Computed values

hydroxylated (101) face of α-cristobalite SiO2 with 4.9 OH nm⁻² present as single silanols, band of the O-H stretch of weakly hydrogen-bonded OH bonded to Si (2 modes per cell) at the reacting site before the step B-O-H* + HfCl4 → B-O-HfCl3* + HCl (earlier: BCl3 binds at O-H and loses Cl as HCl, then H2O replaces the grafted group's Cl with OH, releasing HCl (twice)), 1.6 nm² per periodic cell / r2SCAN+rVV10 (remark: such values missed their lab check in r2SCAN+rVV10; rough for a hydrogen-bonded group) / anharmonic wavenumber (Morse estimate): 3555 cm-1